Within PBEsol on HSE06 geometries, Cr(Hf) in m-hafnium(IV) oxide (charge 0, spin 1, about C1 symmetry, nucleus: Hf with 7 O at 2.05 to 2.26 Å, 3.28 Å from the atom with the most spin) is found to have a ∫(ρ↑ − ρ↓) dV over the atom's Voronoi cell of 0.007 electrons.
Zr(Si) in β-trisilicon tetranitride (charge -1, spin 1/2, about Cs symmetry, nucleus: Si with 4 N at 1.67 to 1.74 Å, 3.25 Å from the atom with the most spin) was studied in DD-PBE0 on HSE06 geometries, where its ∫(ρ↑ − ρ↓) dV over the atom's Voronoi cell equals 0.004 electrons.
Within PBEsol on HSE06 geometries, O(i)–H(i) in elemental silicon-I (charge 0, spin 1/2, about Cs symmetry, nucleus: Si with 4 Si at 2.35 to 2.36 Å, 5.68 Å from the atom with the most spin, mean of 2 alike) (remark: this charge is never the stable one; probably depends on the cell's size) is found to have a ∫(ρ↑ − ρ↓) dV over the atom's Voronoi cell of 0.015 electrons.
Within r2SCAN on HSE06 geometries, interstitial N in alpha-quartz SiO2 in P3221 (charge -2, spin 1/2, about C1 symmetry, nucleus: Si with 4 O at 1.68 to 1.74 Å and 1 N at 1.76 Å, 1.76 Å from the atom with the most spin) (remark: this charge is never the stable one) is found to have a ∫(ρ↑ − ρ↓) dV over the atom's Voronoi cell of -0.004 electrons.